Crystal; Symmetry; Case; Functional; Result
tetragonal ordered CdS₀.₅Se₀.₅; No. 115; (110)-plane biaxial strain: +3%; MACE-MPA-0 (machine-learned potential); volume 29 Å³/atom
rhombohedral CrRbO₂; No. 166; at 10 gigapascals; vdW-DF-cx; "electronic density of states near the Fermi level (within about 0.2 eV) 0.310 states/eV per atom; Fermi velocity averaged over the Fermi surface 2.193 10⁵ m/s; spin polarisation in the vicinity of the Fermi level 61.67 %; highest spin moment of any atom 2.783 μ_B"
monoclinic TiW₂NbO₈; No. 10; (010)-plane biaxial strain: +1%; PBEsol; "a 4.918 Å; b 2.775 Å; lattice parameter c 9.832 Å; theoretical density 7.878 g/cc; mean nearest-neighbor separation 1.986 Å; min. Ti–1NN distance 1.964 Å"
ilmenite-type manganese metatitanate; -; lattice parameters set to ZnTiO₃ values; HSEsol; calculated band gap Eg 2.9 eV
rhombohedral TaTe₂ (tantalum(IV) telluride); No. 166; +3% [11-20] uniaxial strain; r2SCAN+rVV10; minimum optical phonon frequency ω_min at the Γ point (imaginary modes negative) 111.6 cm-1
tetragonal ZnAu₂Sb₂; No. 139; -; PBE; "theoretical density 9.946 g/cc; mean nearest-neighbor separation 2.929 Å; a 3.939 Å; lattice parameter c 15.13 Å; mean bond length between the Zn site and its 16 nearest neighbours 3.661 Å"
monoclinic La₃SmCr₄O₁₂; No. 6; -; PBE+U; volume 12 Å³/atom
rhombohedral Ca₂MgCo₉; No. 160; -; PBE; volume 14 Å³/atom
Sr5Bi3; P63/mcm; -; PBEsol; volume 37 Å³/atom
rhombohedral ordered Sn₀.₂Si₀.₈C; No. 160; (10-10)-plane biaxial strain: -0.75%; GFN1-xTB (tight binding); calculated band gap Eg 1.8 eV
cubic Li₃Zn; No. 225; -; LDA; bulk modulus K 31 GPa
tetragonal Pt₂LiZn; No. 123; -; r2SCAN; minimum optical phonon frequency ω_min at the Γ point (imaginary modes negative) 97.68 cm-1